* near-interfacial H_i defect in an a-La$_2$O$_3$/a-SiO$_2$ stack, at a depth of 4.0 Å in amorphous La$_2$O$_3$ from interface 1, bonded to 1 La + 1 O for q = +1 and to 3 La for q = -1: TASK (remark: one site in one model; a metastable level in HSE06; includes a wider rearrangement of the stack; the H stays a proton, with its electrons on the stack's own atoms; a charge may be bound only by the small cell; the same calculation in HSE06 missed its lab check) transition level above valence band of amorphous La2O3 (0/-1) 1.63 eV
* V_O with 2 added F near the a-La$_2$O$_3$/a-HfO$_2$ interface, 0.5 Å into the a-HfO$_2$ from interface 1: TASK (remark: one site in one model; one charge is only metastable; the glass itself may hold the carrier; includes a wider rearrangement of the stack; involves a charge at which the stack's own anions bond to each other; its depth differs with its charge; the same calculation in HSE06 missed its lab check) transition level above valence band of amorphous La2O3 (+4/+3) -0.33 eV